Bi2GdO4I (P4/mmm) | HSE | theoretical least direct gap: 2.61 eV | theoretical band gap with spin-orbit coupling: 1.70 eV
AmSe2Cl2 (C2/m) | HSE | theoretical least direct gap: 1.50 eV
MoGaNa2F8 (Cmmm) | r²SCAN+U | theoretical least direct gap: 4.10 eV
MnS2 (R-3m) | HSE | theoretical least direct gap: 1.65 eV
Li3Cr2C2O14P2 (P1) | HSE | theoretical least direct gap: 0.95 eV
Mn2RbCl5 (Cmcm) | r²SCAN+U+rVV10 | theoretical least direct gap: 4.33 eV
Cs2KMg2F7 (I4/mmm) | HSE | theoretical least direct gap: 8.84 eV | theoretical band gap with spin-orbit coupling: 8.60 eV
InMnFrF6 (Imma) | HSE | theoretical least direct gap: 3.46 eV | theoretical band gap with spin-orbit coupling: 3.41 eV
InAgLa2Se5 (Pnma) | HSE | theoretical least direct gap: 1.63 eV | theoretical band gap with spin-orbit coupling: 1.47 eV
LiFrSe (P4/nmm) | HSE | theoretical least direct gap: 2.92 eV | theoretical band gap with spin-orbit coupling: 2.68 eV | theoretical least direct gap with spin-orbit coupling: 2.73 eV
Pr5O10Te2Br3 (C2/m) | HSE (remark: 4f levels left out) | theoretical least direct gap: 4.71 eV | theoretical band gap with spin-orbit coupling: 4.67 eV | theoretical least direct gap with spin-orbit coupling: 4.67 eV
C8H12Ag2N4O6S (C2/c) | HSE | theoretical least direct gap: 2.79 eV | theoretical band gap with spin-orbit coupling: 2.64 eV
Zn2CuBa2P3 (P6_3/mmc) | HSE | theoretical least direct gap: 0.85 eV | theoretical band gap with spin-orbit coupling: 0.51 eV | theoretical least direct gap with spin-orbit coupling: 0.84 eV
ScSbSe3 (R3m) | HSE | theoretical least direct gap: 1.24 eV | theoretical band gap with spin-orbit coupling: 0.98 eV | theoretical least direct gap with spin-orbit coupling: 0.98 eV
KPmSe2 (R-3m) | HSE (remark: 4f levels left out) | theoretical least direct gap: 3.32 eV
CrAgRb2Se4 (Fddd) | HSE | theoretical least direct gap: 0.75 eV